zinc-blende GaAs (F-43m), F on As's site, charge +1, spin 1/2, about Cs symmetry, nucleus: As with 4 Ga at 2.45 Å, 6.19 Å from the atom with the most spin, mean of 2 alike; PBEsol on HSE06 geometries (remark: this charge is never the stable one; rough, as it's sensitive to the k-mesh); arsenic-75 quadrupolar coupling constant CQ -5.60 MHz